Within r2SCAN+rVV10, the reaction P-O + H2 → P-H + H-O of one molecule with one P-O bond in B/P co-doped amorphous silica (3 B and 2 P per 14 Si, Si28B6P4O75 supercell) (after reaction at one typical site with bond length 1.56 Å, attacked P bound to 4 O, leaving O bound to 1 P and 1 Si with a bond angle of 143°) (remark: the glass is a bond-switching model) is found to have a Bader charge on P at the site of attack of 3.50 e, a leaving O Bader charge of -1.51 e, a QTAIM charge of the molecule's attacking H atom of -0.49 e and a net Bader charge on the transferring H of 0.68 e.
The reaction P-O + NH3 → P-NH2 + H-O of one molecule with one P-O bond in P-doped amorphous SiO2 (PSG) with eight Si atoms for every P atom (simulation cell Si32P4O74) (one typical site, bond length 1.55 Å, attacked P bound to 4 O, leaving O bound to 1 P and 1 Si with a bond angle of 147°, in the transition state) was studied in r2SCAN+rVV10 (remark: the glass is a bond-switching model), where its Bader charge on P at the site of attack equals 3.65 e, its leaving O Bader charge equals -1.50 e, its Bader charge on the N atom of the molecule equals -1.55 e and its net Bader charge on the transferring H equals 0.57 e.